DFT results

W2CoPt (space group I4/mmm), neutral Co vacancy, 36-atom cell, from the pure elements by GGA-PBEsol -> formation enthalpy 2.62 eV
Mg-Pd-Sn compound Mg2Pd4Sn3, slab cut parallel to the (001) plane, ~9 Å thick ({0001} of the parent hexagonal lattice), outermost Sn replaced by Si by HSE12s -> computed band-gap energy 0.00 eV
monoclinic In6NSb2PAs2 (space group Cm) by LDA (remark: doubtful: it includes the strain energy of another functional's geometry) -> energy relative to the composition-weighted average of In6NP3As2 and In6NSb3As2 in their Cm forms 7.017 meV per atom
cubic Mo-Ni compound Mo3Ni (space group Pm-3n), Pd at the Ni position, sublattice concentration 1/8 by GGA-PBEsol -> electronic density of states near the Fermi level (within about 0.4 eV) 1.058 states/eV per atom